Relaxed structures from a DFT study of Ge on In's site at the P core of the 90° Shockley partial in InP (F-43m)

They can include metastable forms and reference structures, such as a clean host or a free molecule. Learned potentials proposed many of the starting structures, and made any amorphous part.

The defect in the dipole's cell (GeIn287P288, charge +1), relaxed in r2SCAN:
576
Lattice="20.4103 -20.5032 0.021 22.9027 20.5032 -0.0398 0 0 16.707" pbc="T T T"
In 23.622 -16.66 0.014
P 16.282 -14.096 0.017
In 18.701 -13.241 0.014
P 11.424 -10.701 0.036
P 18.675 -10.68 0.009
In 13.843 -9.817 0.008
In 21.089 -9.825 0.004
P 21.134 -7.265 0.002
In 8.954 -6.393 0.024
In 30.689 -6.446 0.011
P 37.667 -3.896 0.007
P 8.858 -3.832 0.027
In 3.965 -2.986 0.016
In 1.116 0.424 0.01
P 36.884 2.929 0
P 15.006 3.107 -0.012
In 17.383 3.908 -0.006
In 39.291 3.85 -0.018
P 31.888 6.346 0.039
P 17.442 6.45 -0.001
P 24.597 6.419 -0.013
In 34.321 7.21 0.018
In 19.834 7.29 -0.011
In 27.019 7.26 -0.006
P 12.65 9.798 -0.019
P 19.84 9.841 -0.005
P 27.052 9.822 -0.007
In 15.044 10.635 0.024
In 22.235 10.702 -0.011
In 29.473 10.672 0.009
P 29.441 13.237 -0.01
P 22.179 13.262 -0.011
In 17.377 14.056 -0.005
In 24.586 14.106 -0.017
P 24.455 16.665 -0.029
In 19.622 17.5 -0.022
P 3.563 -0.44 0.051
In 8.175 0.434 0.077
In 31.875 3.768 0.101
P 15.001 13.181 0.073
In 33.141 -3.1 0.244
In 14.546 0.597 0.196
P 33.86 -0.65 0.806
In 12.065 0.6 1.483
P 35.893 -0.537 1.844
P 12.758 -3.735 1.938
In 12.674 -6.317 2.037
P 30.011 -0.505 1.991
P 22.938 -0.427 2.049
In 25.384 0.443 1.98
P 11.431 3.04 2.027
In 6.747 3.907 2.05
In 9.064 7.293 2.037
P 17.634 -17.506 2.097
In 20.045 -16.65 2.103
P 19.915 -14.098 2.099
P 27.084 -14.054 2.07
In 15.028 -13.291 2.112
In 22.32 -13.242 2.095
P 15.036 -10.707 2.102
P 22.284 -10.687 2.089
P 29.448 -10.673 2.075
In 31.86 -9.893 2.083
In 10.218 -9.785 2.121
In 17.461 -9.835 2.1
In 24.683 -9.823 2.087
P 31.844 -7.358 2.082
P 17.514 -7.265 2.101
P 24.715 -7.269 2.083
P 10.235 -7.196 2.109
In 19.941 -6.408 2.092
In 27.113 -6.424 2.078
P 27.212 -3.867 2.066
P 5.223 -3.825 2.113
P 20.094 -3.846 2.093
In 22.52 -2.969 2.073
In 29.608 -3.046 2.076
In 36.479 -3.047 2.095
In 7.645 -2.932 2.149
In 15.284 -2.934 2.06
P 15.9 -0.444 2.114
In 4.777 0.431 2.139
In 18.275 0.428 2.101
In 40.823 0.45 2.066
P 4.392 2.975 2.079
P 18.508 2.984 2.079
P 25.706 2.99 2.053
In 35.569 3.628 2.115
In 28.163 3.817 2.06
In 20.901 3.858 2.076
In 13.792 3.951 2.052
P 35.523 6.249 2.097
P 21.004 6.415 2.079
P 28.243 6.385 2.075
P 13.845 6.481 2.081
In 30.677 7.228 2.129
In 16.25 7.272 2.089
In 23.405 7.282 2.078
P 16.246 9.817 2.107
P 23.435 9.842 2.078
P 30.706 9.81 2.096
In 18.636 10.673 2.084
In 25.846 10.694 2.08
P 18.583 13.226 2.081
P 25.811 13.257 2.073
In 20.965 14.103 2.08
In 28.227 14.116 2.081
P 20.827 16.665 2.071
In 23.22 17.515 2.059
P 22.832 20.062 2.059
In 34.223 -6.527 2.205
P 33.039 2.855 2.238
P 7.226 -0.391 2.264
P 34.156 -3.993 2.367
In 32.332 0.386 2.579
P 12.326 -0.433 3.855
In 28.821 0.425 4.034
Ge 37.178 0.394 4.009
P 30.636 -4.069 4.148
In 11.641 -2.898 4.092
P 26.433 -0.44 4.125
P 39.562 -0.376 4.149
P 14.928 2.973 4.119
P 7.879 3.106 4.147
In 10.267 3.948 4.122
In 24.504 3.857 4.146
P 10.26 6.487 4.12
P 24.436 16.646 4.147
In 19.624 17.557 4.149
P 21.232 -17.517 4.193
In 23.628 -16.656 4.191
P 16.272 -14.142 4.193
P 23.509 -14.105 4.184
In 18.692 -13.264 4.187
In 25.901 -13.244 4.177
P 11.425 -10.702 4.199
P 18.673 -10.701 4.183
P 25.855 -10.695 4.174
In 28.25 -9.865 4.167
In 13.835 -9.782 4.178
In 21.086 -9.838 4.179
P 21.134 -7.277 4.175
P 28.247 -7.326 4.168
P 13.862 -7.196 4.158
In 30.659 -6.59 4.175
In 16.311 -6.372 4.185
In 23.54 -6.406 4.17
In 9.031 -6.254 4.197
P 37.698 -3.886 4.16
P 16.43 -3.807 4.191
P 23.678 -3.849 4.163
P 9.067 -3.644 4.202
In 3.936 -2.998 4.19
In 18.897 -2.967 4.176
In 26.084 -2.987 4.154
P 3.535 -0.454 4.176
P 19.353 -0.434 4.23
In 1.134 0.437 4.16
In 14.719 0.403 4.195
In 21.785 0.438 4.169
P 36.899 2.807 4.196
P 29.356 2.943 4.173
P 22.085 2.989 4.158
In 17.316 3.837 4.159
In 39.308 3.796 4.154
P 31.881 6.338 4.237
P 17.41 6.395 4.175
P 24.614 6.42 4.158
In 34.315 7.212 4.165
In 12.657 7.298 4.167
In 19.805 7.257 4.166
In 27.034 7.276 4.159
P 12.644 9.835 4.168
P 19.826 9.814 4.169
P 27.079 9.846 4.162
In 15.052 10.627 4.202
In 22.221 10.681 4.166
In 29.502 10.722 4.175
P 15.026 13.166 4.248
P 22.172 13.24 4.162
P 29.509 13.305 4.161
In 17.392 14.06 4.17
In 24.575 14.09 4.159
In 31.853 3.758 4.312
In 32.926 -3.127 4.445
In 8.357 0.589 4.38
P 32.267 -0.636 5.074
In 10.845 0.591 5.636
P 30.196 -0.629 5.928
P 36.233 -0.421 6.033
In 29.589 -3.12 6.222
In 36.533 -3.007 6.225
In 25.343 0.461 6.239
In 40.873 0.451 6.216
P 11.438 3.035 6.176
P 25.686 3.004 6.247
In 20.891 3.844 6.243
In 13.826 3.864 6.218
In 28.127 3.853 6.233
P 13.839 6.418 6.234
In 9.069 7.291 6.217
In 23.403 7.269 6.245
P 25.801 13.238 6.245
In 20.969 14.102 6.245
In 28.216 14.094 6.242
P 20.832 16.665 6.228
In 23.226 17.518 6.236
P 22.886 20.071 6.218
P 17.628 -17.509 6.297
In 20.041 -16.651 6.286
P 19.911 -14.098 6.28
P 27.088 -14.061 6.276
In 15.078 -13.232 6.277
In 22.318 -13.245 6.274
P 15.055 -10.665 6.263
P 22.28 -10.689 6.27
P 29.456 -10.668 6.256
In 31.861 -9.861 6.28
In 10.219 -9.785 6.283
In 17.48 -9.819 6.268
In 24.679 -9.827 6.261
P 17.527 -7.259 6.26
P 24.708 -7.274 6.261
P 31.857 -7.32 6.285
P 10.233 -7.196 6.28
In 34.248 -6.498 6.349
In 19.951 -6.405 6.262
In 27.11 -6.444 6.258
In 12.67 -6.312 6.267
P 5.201 -3.854 6.266
P 27.194 -3.891 6.251
P 20.099 -3.849 6.255
P 12.74 -3.725 6.273
In 22.522 -2.976 6.253
In 7.611 -2.934 6.264
In 15.245 -2.92 6.3
P 6.987 -0.445 6.302
P 22.934 -0.435 6.261
In 4.623 0.426 6.294
In 18.117 0.434 6.306
P 4.385 2.982 6.264
P 18.485 2.978 6.25
In 35.66 3.817 6.287
In 6.754 3.894 6.257
P 20.999 6.405 6.252
P 28.231 6.412 6.257
P 35.57 6.379 6.252
In 16.233 7.255 6.263
In 30.665 7.255 6.3
P 16.242 9.803 6.287
P 23.431 9.829 6.251
P 30.702 9.829 6.269
In 18.634 10.66 6.256
In 25.844 10.678 6.25
P 18.589 13.214 6.251
P 34.214 -3.947 6.448
P 15.654 -0.382 6.418
P 33.23 2.943 6.41
In 33.888 0.473 6.731
P 10.567 -0.446 8.006
P 26.635 -0.43 8.246
In 29.124 0.435 8.167
In 37.394 0.424 8.168
In 28.28 -9.815 8.342
P 28.306 -7.262 8.346
P 13.891 -7.233 8.335
In 23.546 -6.397 8.35
P 30.79 -3.863 8.341
P 37.689 -3.904 8.323
P 16.477 -3.845 8.348
P 23.692 -3.836 8.342
In 26.099 -2.958 8.33
In 11.269 -2.914 8.26
P 39.768 -0.452 8.316
In 21.747 0.443 8.331
P 7.942 2.978 8.316
P 22.065 2.991 8.339
P 29.393 2.975 8.297
P 15.005 3.107 8.33
In 10.293 3.912 8.26
In 17.382 3.906 8.342
In 24.484 3.866 8.333
In 39.308 3.864 8.348
P 24.596 6.421 8.342
P 10.258 6.453 8.296
In 34.313 7.232 8.346
In 12.661 7.261 8.317
In 19.833 7.289 8.341
In 27.018 7.262 8.348
P 12.651 9.8 8.33
P 19.839 9.841 8.348
P 27.052 9.823 8.346
In 22.235 10.697 8.339
P 29.44 13.237 8.34
P 22.18 13.255 8.336
In 17.39 14.046 8.333
In 24.586 14.099 8.335
P 24.455 16.656 8.324
In 19.644 17.493 8.332
P 21.233 -17.521 8.377
In 23.627 -16.654 8.371
P 16.287 -14.085 8.375
P 23.518 -14.097 8.363
In 18.708 -13.234 8.371
In 25.901 -13.203 8.352
P 11.421 -10.685 8.376
P 18.678 -10.675 8.363
P 25.878 -10.654 8.351
In 13.843 -9.807 8.358
In 21.092 -9.821 8.358
P 21.137 -7.261 8.355
In 8.952 -6.385 8.369
In 16.332 -6.401 8.353
In 30.706 -6.428 8.363
P 8.854 -3.827 8.364
In 3.964 -2.991 8.363
In 18.923 -2.987 8.35
P 3.548 -0.449 8.422
P 19.336 -0.449 8.356
In 1.127 0.43 8.382
In 8.188 0.407 8.358
P 36.896 2.943 8.364
P 17.442 6.448 8.35
P 31.887 6.351 8.385
In 15.044 10.64 8.373
In 29.472 10.673 8.36
P 15.006 13.19 8.424
In 14.552 0.597 8.546
In 31.872 3.772 8.45
In 33.192 -3.077 8.606
P 33.958 -0.604 9.181
In 12.04 0.626 9.766
P 36.014 -0.621 10.069
P 12.741 -3.714 10.295
P 30.044 -0.501 10.33
In 25.382 0.447 10.332
P 11.434 3.059 10.349
P 27.093 -14.07 10.427
In 22.323 -13.238 10.449
P 22.288 -10.683 10.443
P 29.451 -10.677 10.426
In 31.861 -9.895 10.432
In 24.687 -9.82 10.44
P 31.845 -7.358 10.434
P 24.721 -7.266 10.435
In 19.943 -6.405 10.445
In 27.12 -6.42 10.429
In 12.67 -6.302 10.392
P 27.226 -3.863 10.415
P 20.095 -3.845 10.447
In 36.516 -3.133 10.437
In 22.52 -2.967 10.426
In 29.624 -3.042 10.425
In 15.273 -2.943 10.416
P 22.938 -0.426 10.405
In 40.86 0.451 10.43
P 4.408 2.975 10.435
P 18.497 2.983 10.434
P 25.706 2.994 10.407
In 35.547 3.717 10.445
In 28.163 3.821 10.414
In 6.77 3.888 10.376
In 20.894 3.858 10.432
In 13.797 3.961 10.387
P 35.512 6.312 10.429
P 21 6.415 10.434
P 28.243 6.389 10.429
P 13.845 6.489 10.427
In 9.07 7.287 10.379
In 16.251 7.275 10.438
In 23.402 7.281 10.433
P 23.432 9.841 10.432
P 30.707 9.812 10.448
In 18.635 10.676 10.437
In 25.845 10.692 10.434
P 18.58 13.23 10.435
P 25.808 13.254 10.429
In 20.97 14.088 10.43
In 28.226 14.11 10.432
P 20.839 16.644 10.422
In 23.227 17.509 10.413
P 22.856 20.057 10.421
P 17.635 -17.505 10.464
In 20.045 -16.645 10.464
P 19.919 -14.093 10.456
In 15.032 -13.267 10.463
P 15.038 -10.688 10.453
In 10.219 -9.782 10.47
In 17.465 -9.826 10.453
P 17.517 -7.259 10.455
P 10.234 -7.192 10.456
P 5.219 -3.83 10.464
In 7.645 -2.955 10.489
P 15.856 -0.445 10.495
In 4.775 0.43 10.485
In 18.244 0.429 10.472
In 30.679 7.231 10.48
P 16.246 9.818 10.456
In 34.224 -6.531 10.559
P 7.24 -0.406 10.572
P 33.037 2.881 10.588
P 34.166 -3.991 10.732
In 32.355 0.409 10.94
P 12.175 -0.396 12.209
P 39.568 -0.438 12.436
In 28.829 0.424 12.368
In 37.088 0.422 12.364
In 10.309 3.961 12.447
P 21.24 -17.521 12.549
In 23.635 -16.656 12.542
P 16.279 -14.106 12.543
P 23.511 -14.105 12.537
In 18.699 -13.247 12.541
In 25.903 -13.25 12.525
P 18.678 -10.688 12.536
P 25.855 -10.701 12.526
In 28.251 -9.871 12.518
In 13.834 -9.775 12.532
In 21.091 -9.832 12.531
P 21.139 -7.273 12.527
P 28.245 -7.331 12.519
P 13.861 -7.188 12.509
In 30.658 -6.597 12.528
In 16.312 -6.372 12.54
In 23.543 -6.403 12.52
P 30.638 -4.075 12.497
P 37.695 -3.893 12.548
P 16.429 -3.807 12.545
P 23.682 -3.847 12.511
In 3.942 -3.002 12.545
In 18.898 -2.969 12.53
In 26.087 -2.986 12.5
In 11.609 -2.904 12.45
P 3.554 -0.455 12.538
P 26.442 -0.439 12.469
In 1.14 0.432 12.53
In 21.781 0.439 12.522
P 29.356 2.943 12.523
P 14.907 2.983 12.471
P 22.082 2.989 12.512
P 36.854 2.966 12.512
P 7.92 3.117 12.505
In 17.309 3.836 12.514
In 39.291 3.838 12.5
In 24.503 3.858 12.5
P 17.403 6.394 12.527
P 24.614 6.42 12.513
P 10.264 6.492 12.473
In 34.311 7.226 12.525
In 12.663 7.3 12.516
In 19.8 7.259 12.521
In 27.035 7.275 12.515
P 12.643 9.835 12.52
P 19.822 9.816 12.525
P 27.078 9.844 12.518
In 22.22 10.679 12.522
In 29.502 10.716 12.53
P 22.171 13.238 12.52
P 29.504 13.299 12.516
In 17.39 14.055 12.533
In 24.574 14.09 12.515
P 24.439 16.647 12.507
In 19.633 17.525 12.496
P 11.423 -10.69 12.553
In 9.029 -6.279 12.551
P 9.054 -3.667 12.551
P 19.346 -0.435 12.586
In 14.639 0.422 12.55
P 31.88 6.344 12.591
In 15.053 10.622 12.553
P 15.025 13.159 12.601
In 8.272 0.609 12.682
In 31.849 3.765 12.672
In 32.924 -3.13 12.813
P 32.247 -0.64 13.417
In 10.979 0.623 14.182
P 30.177 -0.64 14.27
P 36.117 -0.492 14.512
In 40.803 0.432 14.539
P 17.606 -17.518 14.631
In 20.023 -16.662 14.632
P 19.905 -14.106 14.631
P 27.09 -14.067 14.626
In 22.311 -13.251 14.626
In 15.072 -13.228 14.632
P 15.053 -10.662 14.616
P 22.277 -10.694 14.623
P 29.45 -10.678 14.61
In 31.854 -9.876 14.635
In 10.223 -9.794 14.647
In 17.479 -9.819 14.622
In 24.675 -9.831 14.611
P 17.529 -7.259 14.613
P 24.703 -7.278 14.612
P 31.84 -7.34 14.641
P 10.234 -7.202 14.641
In 27.104 -6.451 14.609
In 19.953 -6.407 14.614
In 12.671 -6.316 14.621
P 20.103 -3.851 14.606
P 27.182 -3.898 14.6
P 5.208 -3.848 14.626
P 12.737 -3.723 14.618
In 29.576 -3.132 14.567
In 7.631 -2.969 14.623
In 22.526 -2.977 14.603
In 36.492 -3.037 14.621
P 22.943 -0.438 14.606
In 4.662 0.434 14.637
In 25.351 0.459 14.585
P 4.4 2.984 14.613
P 18.477 2.978 14.604
P 25.688 3.003 14.598
P 11.428 3.087 14.551
In 20.887 3.844 14.596
In 28.131 3.849 14.588
In 35.634 3.832 14.641
In 6.768 3.893 14.628
In 13.847 3.878 14.587
P 13.835 6.427 14.592
P 20.997 6.405 14.605
P 28.235 6.409 14.611
P 35.56 6.392 14.615
In 9.07 7.283 14.576
In 16.235 7.256 14.619
In 23.402 7.27 14.6
P 16.24 9.803 14.642
P 23.431 9.831 14.608
P 30.703 9.827 14.626
In 18.631 10.664 14.614
In 25.844 10.68 14.605
P 18.582 13.218 14.619
P 25.803 13.243 14.601
In 20.965 14.098 14.605
In 28.219 14.095 14.6
P 20.827 16.658 14.591
In 23.217 17.521 14.591
P 22.843 20.071 14.566
In 34.231 -6.531 14.703
In 15.247 -2.918 14.653
P 7.069 -0.449 14.672
In 18.098 0.434 14.652
In 30.668 7.253 14.66
P 34.181 -3.993 14.81
P 15.621 -0.374 14.755
P 33.214 2.934 14.765
In 33.804 0.448 15.133
P 10.543 -0.471 16.45
In 29.123 0.429 16.519
In 11.282 -2.952 16.624
P 26.633 -0.434 16.598
In 37.306 0.385 16.601
P 21.228 -17.525 16.719
P 23.513 -14.103 16.713
In 25.894 -13.205 16.701
P 25.869 -10.658 16.701
In 28.272 -9.824 16.696
P 28.29 -7.273 16.7
P 13.893 -7.243 16.686
In 16.333 -6.403 16.706
In 23.543 -6.4 16.703
P 30.748 -3.887 16.695
P 16.48 -3.846 16.697
P 23.689 -3.839 16.695
In 18.927 -2.988 16.7
In 26.096 -2.962 16.683
P 19.347 -0.451 16.687
P 39.712 -0.452 16.669
In 21.757 0.442 16.673
P 7.937 2.995 16.695
P 22.067 2.99 16.688
P 29.395 2.969 16.654
In 10.29 3.923 16.668
In 24.487 3.864 16.684
P 10.257 6.459 16.661
In 12.662 7.261 16.684
